Computed values

theta-aluminum oxide, H(i), charge +1, Cs symmetry, local vibrational mode: the 2nd highest of 2, a bend or wag of H across its bond to O | DFT-r2SCAN | harmonic frequency ω 1074 cm-1 | harmonic wavenumber after ¹⁶O → ¹⁸O isotopic substitution of one oxygen atom 0.97 Å from the defect's hydrogen 1071 cm-1
amorphous In-Ga-Zn-O (In:Ga:Zn = 2:1:3), Zn atom (bonded to 4 O at 1.91 to 2.16 Å), pristine structure from quench run 5 | LAK on r²SCAN geometries (remark: such values missed their lab check; a learned potential made the glass) | zinc-67 quadrupolar coupling C_Q 33.8 MHz
interstitial H near the interfaces of the HfO2/SiO2 stack on Si(001), 1.4 Å into the amorphous SiO2 from interface 1, the upper (001) face of Si against SiO2, bonded to 2 Si at charge +1, bonded to 1 Si at charge -1, Fermi level at the VBM of Si, against H2 molecules | DFT-HSE06 (remark: one site in one model; its rebonding leaves an atom further out short of a bond; not checked against measurements) | ΔE_f, charge state 0 1.12 eV | ΔE_f, charge state -1 1.96 eV
K interstitial near the SiO2/Si3N4 interface, 2.6 Å into the amorphous SiO2 from interface 2, bonded to 7 O at charge +1, Fermi level at the VBM of amorphous Si3N4, against bcc K | DFT-HSE06 (remark: one site in one model; a hybrid's energy for a metal is a doubtful reference; not checked against measurements) | ΔE_f, charge state +1 -3.64 eV
gaseous Ni(O2CH)2, name: bis(formato)nickel | binary-encounter-Bethe (BEB) theory on G0W0 levels//ωB97X-D3(BJ) (remark: not checked against measurements; a ground state's spin is unsure) | electron-impact ionisation rate coefficient for Maxwellian electrons at kT = 2 eV 1.3e-16 m³/s | electron-impact ionisation rate coefficient for Maxwellian electrons at kT = 3 eV 1.4e-15 m³/s | electron-impact ionisation rate coefficient for Maxwellian electrons at kT = 5 eV 1.1e-14 m³/s | electron-impact ionisation rate coefficient for Maxwellian electrons at kT = 10 eV 6.8e-14 m³/s
W substituting for Al at the Σ7 (321)[-111] symmetric tilt grain boundary in CsCl-type RuAl, 1.00 nm² per solute atom | RPBE (remark: not checked against measurements) | lowest segregation energy, referenced to a substitutional site in bulk RuAl (negative values favour segregation) 0.19 eV
gaseous NbBr2, name: niobium dibromide | binary-encounter-Bethe (BEB) theory on G0W0 levels//ωB97X-D3(BJ) (remark: not checked against measurements) | total electron-impact ionization cross section at 10 eV 0.350 Å² | total electron-impact ionization cross section at 12 eV 1.33 Å² | total electron-impact ionization cross section at 15 eV 4.08 Å² | total electron-impact ionization cross section at 20 eV 7.70 Å² | total electron-impact ionization cross section at 30 eV 11.7 Å² | total electron-impact ionization cross section at 50 eV 14.1 Å²
ZB GaN containing 37.5% zinc and 12.5% tungsten (cation basis), fully relaxed, single Ga24Zn18W6N48 SQS | r²SCAN+rVV10 (remark: the same calculation in HSE06 missed its lab check) | computed bandgap energy (counting any defect levels) 0.77 eV